First-principles data

When KTaO3 (Pm-3m) is measured, the band gap is 3.4 eV. At the RS-DDH level, potassium metatantalate [Pm3̄m, no. 221] (initial space group P4mm) shows a calculated Eg of 3.90 eV.
According to HISS+SOC, Ti₂TaNbN₄ [I4/mmm, no. 139] has a calculated Eg of 0.00 eV.
According to SOGGA, TiSTe [P3̄m1, no. 164] has a calculated Eg of 0.00 eV.
At the HISS level, Cd4Se3Te [R-3m] shows a calculated Eg of 0.00 eV.
At the HSE06 hybrid DFT level, YNi₂Zn₄ [I4/mmm, no. 139] shows a calculated Eg of 0.00 eV.
At the HSEsol+SOC level, La₃AsPSe [C2/c, no. 15] shows a calculated Eg of 0.00 eV.
At the r2SCAN meta-GGA level, MgCdZn₄O₆ [P3m1, no. 156] shows a calculated Eg of 0.75 eV.
At the HSE06 hybrid DFT level, MgCu2Se2 [R-3m] shows a calculated Eg of 1.35 eV.